Simulation summary

With r²SCAN+rVV10, we obtain for a sheet of W2Mo3S10 in Cm (2 layers) (remark: doubtful) an ionization potential of 5.65 eV.
Calculations on Pt substituting for Ir in MgIrP in P21/c (25% Pt) with WC yield a N(E) within ~0.4 eV of E_F of 0.255 states/eV per atom.